Simulation summary

Mg2VO3 in Immm; r2SCAN+U; ΔE_f -2.74 eV per atom
Ir₂Ru₅V in Amm2; DFT-r2SCAN; ΔE_f -0.21 eV per atom
Mg₅Ag₄Ca₅F₂₄ in P2₁/c; DFT-r2SCAN; ΔE_f -3.42 eV per atom
TiCuS₂ in R3m; DFT-r2SCAN; ΔE_f -1.11 eV per atom
BaCuP in P213; r2SCAN+rVV10; ΔE_f -0.88 eV per atom
Cd14TiTe16 in P-42m; r2SCAN+rVV10; ΔE_f -0.47 eV per atom
rhenium triboride in P-6m2; DFT-PBEsol; ΔE_f -0.33 eV per atom
LiMgMnIn13GaAs16 in P1; r2SCAN+rVV10; ΔE_f -0.37 eV per atom